MACE-MPA-0 (machine-learned potential) predicts that Al1 In3 N4 (Pm, monoclinic) has a mean atomic volume of 14.6 Å3/atom.

PBE predicts that the Fe1 Mn1 Te2 (11-20) surface (P-3m1, trigonal) (8.3 Å slab) (remark: doubtful) has a total magnetic moment per atom of 1.46 μB per atom.

HSE06@PBE predicts that a two-dimensional crystal of Hf1 S1 Se1 (C2/m, monoclinic) (5 ML) has a calculated Eg^dir of 1.465 eV.

r2SCAN predicts that the O4 Si1 Sn1 (100) surface (I-4, tetragonal) (7.9 Å slab) has a surface energy γ of 0.45 J/m^2.

revPBE gives the (10-10) surface of MoP (P63/mmc) (5.5 Å film) a mean density of states in a window of roughly ±0.2 eV centred on EF of 0.737 states/eV per atom.

PBEsol gives In substituting for Ge (site 2 of 2) in Ge3N4 (P31c) (1 in 12) a lattice parameter a of 8.314 angstrom, a c-axis lattice parameter of 6.006 angstrom, an average bond length at the dopant site (4 nearest neighbors) of 2.056 angstrom and a volume change per atom of 3.083 %.

LDA gives a neutral iodine vacancy defect in Bi1 I1 Se1 (Pnma, orthorhombic) (24-atom supercell, elemental reference states) (remark: doubtful: it includes the strain energy of another functional's geometry) an E_form of 2.53 eV.

WC gives the Co1 Mn1 (11-20) surface (P-6m2, hexagonal) (3.7 Å slab) (remark: doubtful) a mean density of states in a window of roughly ±0.2 eV centred on EF of 2.314 states/eV per atom.

PBE predicts that Co1 Hf1 Ni1 Si2 (I-4m2, tetragonal) has a mean atomic volume of 13.5 Å3/atom.

HSE06@PBE predicts that a two-dimensional crystal of Br1 Mo1 Te4 (P-1, triclinic) (2 ML) has a calculated band-gap energy of 1.40 eV.

PBE predicts that the As5 Ga3 In2 (11-20) surface (R3m, rhombohedral) (4.1 Å slab) (remark: doubtful: it includes the strain energy of another functional's geometry) has a surface energy γ of 0.36 J/m^2.

SCAN gives C15 SrPt2 a mean density of states in a window of roughly ±0.4 eV centred on EF of 0.549 states/eV per atom.

HSE06 predicts that a (110) film of MgO (about 10 Å thick) has a calculated band-gap energy of 3.43 eV.

HSE06@PBE gives a germanium substitutional on silicon in beta-cristobalite SiO2 (I-42d, tetragonal) (on 1 of 8 sublattice sites) a calculated largest energy gap near the Fermi level of 7.163 eV and a calculated energy gap between occupied and unoccupied states of 7.163 eV. As measured, undoped SiO2 (phase not stated) has a band gap of 9.0 eV (indirect).

r2SCAN+rVV10 predicts that a slab model of the (010) surface of Ag1 Al3 (~12 Å thick ({110} of the parent cubic lattice), outermost Ag replaced by Ni) (remark: doubtful) has a mean density of states in a window of roughly ±0.2 eV centred on EF of 0.420 states/eV per atom.

PBE gives a tin substitutional on aluminum in Al2 Cu1 (P-3m1, trigonal) (+2% equibiaxial strain in (0001) ∥ cubic {111}, replacing 1 in every 18) a mean density of states in a window of roughly ±0.4 eV centred on EF of 0.284 states/eV per atom.

HSE06@PBE gives Cl1 Mg2 P1 (P3m1, trigonal) a calculated Eg^dir of 2.556 eV.

r2SCAN predicts that the (110) surface of PtNiSi2 (P4mm) (4.6 Å film) (remark: doubtful: the cells may differ in a second way, such as a distortion that only some of them made, so their differences needn't come from the stated change) has a mean density of states in a window of roughly ±0.2 eV centred on EF of 0.214 states/eV per atom.

PBE predicts that the Ge3 Si2 Sn1 (11-20) surface (P3m1, trigonal) (8.1 Å film with H-terminated surfaces) has an ionisation energy of 4.53 eV.

PBE predicts that Al1 Ga1 N1 P1 (P3m1, trigonal) has an E_form of -0.48 eV atom⁻¹.

PBE predicts that a neutral hafnium vacancy defect in Hf1 N1 (I4/mmm, tetragonal) (in-plane strain: -1% biaxial, plane: (001), cell size: 32 atoms, μ_Hf at the Hf-rich limit) (remark: doubtful: it includes the strain energy of another functional's geometry) has an E_form of 1.65 eV.

RPBE+D3(BJ) gives a two-dimensional crystal of S3 Sb2 (C2/m, monoclinic) (2 ML) a CBM depth below vacuum of 4.65 eV.

PBEsol predicts that O4 Ta1 Ti1 (Pmma, orthorhombic) (remark: doubtful) has a mean density of states in a window of roughly ±0.4 eV centred on EF of 0.340 states/eV per atom.

PBE predicts that the (111) surface of Co (Fm-3m) (14.2 Å film) has a DOS(EF) of 1.206 states/eV per atom, a spin polarisation in the vicinity of the Fermi level of -74.91 % and a maximum atom-resolved spin moment of 1.843 μ_B.

MACE-MPA-0 (machine-learned potential) predicts that the Hg5 Se1 Te4 (010) surface (Cm, monoclinic) (4.6 Å slab) has a surface energy γ of 0.07 J/m^2.

rSCAN predicts that a manganese substitutional on indium (site 1 of 2) in Ga2 In2 Se3 Te1 (P3m1, trigonal) (on 1 of 8 sublattice sites) has a maximum atom-resolved spin moment of 4.024 μ_B.

PBEsol predicts that Mg3 S2 Se3 Te1 Zn3 (Pm, monoclinic) has a harmonic mean of the directional hole effective masses of 0.416 m₀ and an enthalpy of mixing ΔH_mix from the Pm end members Zn6S2Se3Te and Mg6S2Se3Te of 13.61 meV per atom.

LDA gives As2 Nb3 P4 Ta3 (Cm, monoclinic) (remark: doubtful: it includes the strain energy of another functional's geometry) an E_form of -0.96 eV atom⁻¹.

LDA predicts that O6 Ru1 Sr2 Zr1 (C2/m, monoclinic) has a calculated band-gap energy of 0.00 eV.

PBEsol gives Cd substituting for Sc (site 1 of 2) in Sc2TaNbO8 (P2) (1 in 4) a lattice parameter a of 4.842 angstrom, a b-axis lattice constant of 5.728 angstrom, a c-axis lattice parameter of 5.130 angstrom, an average bond length at the dopant site (6 nearest neighbors) of 2.234 angstrom and a volume change per atom of 2.453 %.

r2SCAN predicts that Ge2 Si1 (C222_1, orthorhombic) has a density of 4.805 g/cm³, a mean nearest-neighbour (NN) spacing of 2.429 angstrom, a lattice parameter a of 8.272 angstrom, a b-axis lattice constant of 8.296 angstrom, a c-axis lattice parameter of 6.983 angstrom and a mean Ge–neighbor distance (4 nearest neighbors) of 2.459 angstrom.

LDA predicts that an antimony substitutional on tellurium (site 4 of 4) in a sheet of Ga3 Se1 Te2 (12.5% Sb doping) has a calculated largest energy gap near the Fermi level of 1.326 eV and a calculated energy gap between occupied and unoccupied states of 0.000 eV.